When D022 NbAl3 [I4/mmm] is calculated with GGA-PBEsol, the elastic Debye temperature is 642.3 K.

We ran GGA-PBEsol on trigonal InAlN$_2$ [P3m1] and found that its elastic Debye temperature is 527.1 K.